Crystal; Symmetry; System; Theory; Result
CoIn₅; I4/mcm; -; PBEsol; "lattice parameter a 6.973 Å; lattice constant c 10.53 Å; mass density 8.212 g/cm³; average nearest-neighbour interatomic distance 2.785 Å; minimum atomic pair distance r_min 2.633 Å"
FeO₆Sb₂; -; film with its surfaces parallel to the (100) planes, thickness ≈ 9 Å, S substituted for the outermost O; PBEsol; electron affinity 5.55 eV